Simulation summary

We ran B3LYP-D4/C-PCM with 12 explicit outer waters on aqueous [NiF(OH)(H2O)4] (octahedral, triplet) and found that its average bond distance r(Ni–F) is 2.058 Å, its mean Ni–OH bond distance is 2.045 Å, its mean Ni–O(water) bond distance is 2.123 Å, its number of H-bonds donated to outer-shell waters is 8 and its total number of HBs accepted from the outer solvating waters is 5.
We ran B3LYP-D4/C-PCM with 12 explicit outer waters on the [NiF3(OH)(H2O)2]²⁻ dianion in the aqueous phase (oct., spin mult. 3) (remark: a species may have a lower form) and found that its average bond distance r(Ni–F) is 2.061 Å, its mean Ni–OH bond distance is 2.051 Å, its mean Ni–O(water) bond distance is 2.142 Å, its number of H-bonds donated to outer-shell waters is 5 and its total number of HBs accepted from the outer solvating waters is 10.